DFT results

orthorhombic PaO2Br (space group Cmcm, No. 63) | r2SCAN+rVV10 | net magnetization 0.00 Bohr magnetons per atom
orthorhombic Cs3Co2Cl7O4 (space group Cmm2, No. 35) | r2SCAN+U+rVV10 | net magnetization 0.00 Bohr magnetons per atom